First-principles data

Q: What does DFT (PBEsol) give for a magnesium atom occupying a silicon lattice site (Mg_Si) in fluorite-type cobalt disilicide (Fm-3m, #225) (1 out of 16)?
A: The density of states within about 0.4 eV of the Fermi energy is 0.435 states/eV per atom.

Task: estimate the DFT (PBEsol) result for an iodine atom occupying a sulfur lattice site (I_S) (site 3 of 3) in TiSn3S7Se (R3m, #160) (1 out of 14).
Answer: ΔE_sub -0.10 eV

Task: estimate the optB88-vdW result for a neutral Pb-on-Se antisite in MgPbSSe (P-6m2) (32-atom cell, from the pure elements) (remark: doubtful: it includes the strain energy of another functional's geometry).
Answer: ΔEf 3.62 eV

Q: What does DFT-LDA give for the (101) surface of Ti2Cr intermetallic (I4/mmm, #139) (d_slab = 11.6 Å)?
A: The density of states within about 0.2 eV of the Fermi energy is 1.693 states/eV per atom.

Task: estimate the DFT (r2SCAN) result for hafnium molybdenum silicide (HfMoSi4) (P4/mmm, #123).
Answer: density of states within about 0.2 eV of the Fermi energy 0.250 states/eV per atom

Q: What does DFT (r2SCAN) give for a copper atom occupying a nickel lattice site (Cu_Ni) in La6NiSn2 intermetallic (Fm-3m, #225) (1 out of 4)?
A: The density of states within about 0.4 eV of the Fermi energy is 1.010 states/eV per atom.

Task: estimate the r²SCAN+D3(BJ) result for an antimony atom occupying an indium lattice site (Sb_In) in CuAu-ordered copper indium sulfide (P-4m2, #115) (1 out of 8).
Answer: ΔE_sub 2.29 eV

Task: estimate the DFT (PBEsol) result for Ti6C3O2 (C2/m, #12).
Answer: density of states within about 0.4 eV of the Fermi energy 0.363 states/eV per atom

Task: estimate the DFT (PBEsol) result for SrWGaO5 (C2/c) (remark: without LO-TO splitting).
Answer: highest-frequency Γ mode without LO–TO splitting 790 cm-1

Q: What does SevenNet-l3i5+D3(BJ) (machine-learned potential) give for F substituting for O in CsZn2BO3Cl2 (R32) (1 in 12)?
A: The ΔE_sub is 0.31 eV.

Q: What does DFT (r2SCAN) give for a boron substitutional on zinc in a sheet of ZnMoO4 (zinc molybdenum oxide) (substitution level 1/6) (remark: doubtful)?
A: The ionization energy is 5.26 eV.

Task: estimate the PET-OMat-S (machine-learned potential) result for sodium chromium oxide (Na3CrO4) (I-42m, #121).
Answer: elastic stiffness constant C44 24.85 GPa, isotropic Poisson ratio (VRH) 0.340, aggregate compressional wave velocity VP 5.280 km s⁻¹, polycrystalline transverse sound velocity 2.599 km s⁻¹ and Debye temperature derived from elastic moduli 350.3 K

Q: What does TM give for SrAg2GeS4 (Pmn21, #31)?
A: The electron effective mass is 0.22 m0.

Q: What does optB88-vdW give for a neutral H interstitial in Ca2MgCu2 (P-3m1) (30-atom cell, from the pure elements) (remark: doubtful: it includes the strain energy of another functional's geometry)?
A: The ΔEf is -0.56 eV.

Q: What does DFT (PBEsol) give for a (0001)-oriented slab of Cr2Mn intermetallic (~12 Å thick ({111} of the parent cubic lattice), outermost Cr replaced by W)?
A: The E_vac − EF is 3.92 eV.

Q: What does rev-vdW-DF2 give for a (100) film of Hf2TaSi2 (about 14 Å thick (on the ordered crystal's own axes), with Nb for the outermost Hf)?
A: The density of states within about 0.2 eV of the Fermi energy is 0.745 states/eV per atom.

Task: estimate the DFT (r2SCAN) result for the (0001) surface of Ag3ZnIn3 intermetallic (P63/mmc, #194) (d_slab = 8.9 Å).
Answer: E_vac − EF 4.19 eV

Task: estimate the DFT (PBEsol) result for a neutral missing beryllium atom (V_Be) in Be2Hf intermetallic (P6/mmm, #191) (in the hafnium-rich limit, using a cell of 36 atoms).
Answer: ΔEf 1.47 eV

Q: What does hybrid DFT (HSE06) give for the (110) surface of CoNi3Cu2 intermetallic (P4mm, #99) (d_slab = 3.5 Å) (remark: doubtful)?
A: The spin polarization around the Fermi energy is -5.64 %.

Q: What does hybrid DFT (HSE06) give for the (100) marcasite-type ruthenium dinitride surface (d_slab = 4.1 Å)?
A: The density of states within about 0.2 eV of the Fermi energy is 0.325 states/eV per atom.

Q: What does HISS give for an isolated sheet of platinum nickel oxide (Pt3NiO8) (R-3m, #166) (1 layer thick)?
A: The CBM depth below vacuum is 6.51 eV.

Task: estimate the optPBE-vdW result for neutral argon at an interstitial site (Ar_i) in PtCuPS2 (Cmc21, #36) (30-atom simulation cell, with respect to the elemental phases) (remark: doubtful: it includes the strain energy of another functional's geometry).
Answer: ΔEf 5.67 eV

Task: estimate the hybrid DFT (HSE06) result for the (010) MgCd2SSe2 surface (Cmc21, #36) (d_slab = 3.6 Å).
Answer: surface energy 0.30 J/m²

Task: estimate the optB88-vdW result for the (100) surface of Y2Au2Bi intermetallic (P4/mbm, #127) (d_slab = 3.9 Å).
Answer: density of states within about 0.2 eV of the Fermi energy 0.608 states/eV per atom